Calculated properties

ωB97M-V//ωB97X-D3(BJ) run on gaseous SiH2Cl, name: chlorosilyl radical finished: Si 3p share of the extra electron's orbital in the relaxed anion = 58 %, Si 3s share of the extra electron's orbital in the relaxed anion = 21 %, Cl 3p share of the extra electron's orbital in the relaxed anion = 10 %, H 1s share of the extra electron's orbital in the relaxed anion = 8 %, root-mean-square radius of the extra electron's orbital in the relaxed anion = 1.8 Å